DFT results

r²SCAN predicts that the Ru-Cl pair (Ru on Mo's site and Cl on Mo's site) in Mo (space group Im-3m) (108-site supercell) (remark: this method missed its lab check on indium's pairs in Cu and Ag) has a binding energy of the lowest-energy configuration found (positive = attractive) of 0.377 eV.
r²SCAN predicts that the Mn–C complex, with Mn substituting for Al and C sitting off-center in the Ni vacancy, in nickel monoaluminide (space group Pm-3m, #221) (CsCl prototype, 108 atoms in the defect-free supercell) (remark: not checked against measurements; the lone C has another site of nearly the same energy; may include binding to the vacancy beside C) has a binding energy of the lowest-energy configuration found (positive = attractive) of 0.610 eV.
RPBE on rescaled r2SCAN geometries gives the Ti-H pair (Ti on Ru's site and interstitial H) in Ru (space group P63/mmc) (96-site supercell) (remark: not checked against measurements) a binding energy of the lowest-energy configuration found (positive = attractive) of 0.152 eV.
RPBE on rescaled r2SCAN geometries gives the Mn-O pair (Mn on Co's site and interstitial O) in Co (space group Fm-3m) (108-site supercell, 1.94 Å apart, sharing 4 host neighbours, O beside 5 Co) (remark: not checked against measurements; the functionals find different magnetic states) an Eb (positive if bound) of 0.221 eV.
PBEsol on rescaled r2SCAN geometries gives the Ru_Al–F_Al pair (with F off-center) in aluminium (space group Fm-3m, #225) (3.42 Å pair in a 108-site cell, parent sites 2.82 Å apart, 1 host atom common to both first shells, F–Al coordination number 3) (remark: the same calculation in r2SCAN missed its lab check on indium's pairs in Cu and Ag; may include binding to the vacancy beside F; may not be converged with the k-mesh) an Eb (positive if bound) of -0.022 eV.
PBEsol on rescaled r2SCAN geometries predicts that the Ta-F complex formed by replacing two Cu atoms with one Ta and one F in copper (space group Fm-3m, #225) (108-site cell, d = 4.18 Å (sites 3.57 Å apart), no host neighbours in common) (remark: the same calculation in r2SCAN missed its lab check on indium's pairs in Cu and Ag; the interaction reaches far, so further shells and periodic images may matter) has an Eb (positive if bound) of -0.051 eV.
RPBE on rescaled r2SCAN geometries predicts that the Al-Al pair (Al on Si's site) in NiSi (space group Pnma) (MnP type structure, 96-site supercell) (remark: not checked against measurements) has a binding energy of the lowest-energy configuration found (positive = attractive) of 0.014 eV.